| compound | space group | functional | remark | result |
|---|---|---|---|---|
| Y2Mn3FeGe4 | P-4m2 | r²SCAN | - | net magnetic moment μ 0.57 Bohr magnetons per atom |
| B₂Ba₃Se₆ | C2/m, No. 12 | r2SCAN+rVV10 | - | modulus of rigidity 10.6 GPa; Young's modulus (Y) 28.4 GPa; Poisson coefficient 0.34; crystal density 4.63 g/cm³; B 28.4 GPa; Ranganathan–Ostoja-Starzewski anisotropy index 3.4 |
| Fe₂Se₂Tl | Cmcm, No. 63 | r²SCAN | - | first-order pressure coefficient of the electronic gap -15.4 meV/GPa; calculated band gap volume deformation potential 0.65 eV; calculated volume deformation potential of the minimum direct band gap 0.53 eV; slope of ln(magnetic moment) vs. ln(volume) 0.18; B 41.9 GPa |
| La2Ir4AsP3 | P-4m2 | r²SCAN | metallic, and in good metals electrons carry most of the heat | Pugh's ratio B/G 2.27; longitudinal sound velocity 4.99 km/s; transverse sound velocity 2.63 km/s; mean acoustic wave velocity 2.94 km/s; Debye temperature (ΘD) 338 K; minimum lattice thermal conductivity 0.85 W m-1 K-1 |
| MgO₃S | P2₁/c, No. 14 | r²SCAN | - | me* at 3° from a 2.4 m0; electron effective mass along b 5.2 m0; conduction-band effective mass at 3° from the normal to the (001) plane 12 m0 |
| FrKN4 | I41/amd | r²SCAN | - | N 2p partial density of states at the Fermi level per eV per N atom 0.62 |
| simple cubic Sb | - | r2SCAN+rVV10 | - | Sb 5s PDOS per atom integrated over occupied states 1.8; occupied Sb 5s band center relative to the Fermi level -9.28 eV; Sb 5p PDOS per atom integrated over occupied states 3.2; occupied Sb 5p band center relative to the Fermi level -3.29 eV |
| C₁₁H₈BrNO₃ | P1̄, No. 2 | r2SCAN+rVV10 shifted to the HSE06 gap | - | static index of refraction (electronic only) 1.94; ε∞ 3.77; refractive index n (λ = 589 nm) 2.15; long-wavelength birefringence 0.877; double refraction for 589 nm light 1.283; direct absorption edge (α = 1 μm⁻¹) 2.60 eV |
| TaPd12Cu6 | R-3 | r²SCAN | - | size of the Cu NMR quadrupolar coupling CQ 4.31 MHz; highest Cu NQR frequency 2.30 MHz |
| NbTa₂Zn | P2₁/m, No. 11 | r²SCAN | - | elastic stiffness C46 -5.2 GPa |
| PSc₃Te | P2₁/m, No. 11 | r²SCAN | - | net magnetic moment μ 0.00 Bohr magnetons per atom |
| TmCuGe | P63/mmc | r²SCAN | - | volume-specific absorption cross-section σ_abs/V of a small sphere in H₂O (400–700 nm) 21 μm²/μm³; volume-specific absorption cross-section σ_abs/V of a small sphere in H₂O (700–1350 nm) 3.8 μm²/μm³ |
| CuCoF5 | C2/c | r2SCAN+U shifted to the HSE06 gap | - | static index of refraction (electronic only) 1.65; ε∞ 2.73; refractive index n (λ = 589 nm) 1.69; long-wavelength birefringence 0.246; double refraction for 589 nm light 0.288; νd 21 |
| double perovskite Ba₂INaO₆ | - | r²SCAN | - | modulus of rigidity 53.8 GPa; Young's modulus (Y) 134 GPa; Poisson coefficient 0.25; crystal density 5.95 g/cm³; B 87.7 GPa; Ranganathan–Ostoja-Starzewski anisotropy index 0.00 |
| B₄GdH₁₆K | P2₁/c, No. 14 | r²SCAN | - | electron DOS effective mass 30 m0; CB effective density of states at 300 K 4.2e+21 cm^-3; energy separation to the next conduction band of the same spin 0.00 eV; ΔE from CBM to opposite-spin CBM 0.77 eV; hole eff. mass 1.8 m0; hole density-of-states effective mass 1.2 m0 |
| AgEuPt₄ | F4̄3m, No. 216 | r²SCAN | - | Ag 4d PDOS per atom integrated over occupied states 9.9; occupied Ag 4d band center relative to the Fermi level -4.25 eV |